DFT results

crystal & space group & theory & computed band gap [eV] \\
\hline
ZnIn2Te2O10 & Pbcn & HSE06+D3 & 2.80 \\
Nb$_4$CuSiSb$_2$ & I4/mcm, #140 & r²SCAN & 0.00 \\